{"compound": "bixbyite In2O3", "space_group": "Ia-3, #206", "system": "Au substituting for In, In site with S6 symmetry, neutral charge state", "method": "HSE06", "radial distance R of the 4 nearest O atoms from Au [Å]": 2.03, "spring constant along the Au–O axis for each of the 4 nearest O atoms [eV/Å²]": 11.0, "distance from Au to each of its 5th through 6th closest O neighbors [Å]": 2.60, "bond-stretching force constant k between Au and its 5th through 6th closest O atoms [eV/Å²]": 1.0}